TiNi2AuZn2 [#99] by PET-OMat-S (machine-learned potential) → energy of formation -0.3 eV/atom
LaPtIn [#189] by PBEsol → energy of formation -1.0 eV/atom
chalcopyrite CdSnP2 by PBEsol → energy of formation -0.1 eV/atom; vs observed: formation enthalpy = -89.8 kJ/mol
Cd4SSeTe2 [#25] by LAK (remark: doubtful: it includes the strain energy of another functional's geometry) → energy of formation -0.7 eV/atom
HfZrBr2Cl6 [#1] by LDA (remark: doubtful: it includes the strain energy of another functional's geometry) → energy of formation -1.9 eV/atom
W3MoGe2Si6 [#44] by r2SCAN → energy of formation -0.2 eV/atom
InGa2P2As [Imm2] by PW91 → energy of formation -0.3 eV/atom
pyrite-type SnO2 [#205] by SevenNet-0 (machine-learned potential) → energy of formation -1.6 eV/atom; vs observed: SnO2 (P42/mnm): formation enthalpy = -579 kJ/mol (298 K)